DFT-HSE06 gives Ti_Zn⁰ (next to 3 Ti and 8 Zn) in TiZn₆ (space group R3̄m) (28-atom cell) a N(E) within ~0.4 eV of EF of 0.362 states/eV per atom.
DFT-PBEsol predicts that V_Ba⁰ in Ba₂Sr₃InGa₅ (space group P6̄m2) (33-atom cell) has a N(E) within ~0.4 eV of EF of 0.649 states/eV per atom.
DFT-HSE06 gives HfU₃N₄ (space group Pm3̄m) a N(E) within ~0.4 eV of EF of 0.423 states/eV per atom, a near-EF spin polarization of 25.46 % and a max. atomic spin moment ms of 1.057 Bohr magnetons.
BEEF-vdW predicts that Sb_Fe in FeIr₃ (space group Pm3̄m) (1 in 8) has a N(E) within ~0.4 eV of EF of 1.091 states/eV per atom, a near-EF spin polarization of 18.31 %, a cell spin magnetic moment of 22.59 Bohr magnetons and a max. atomic spin moment ms of 2.804 Bohr magnetons.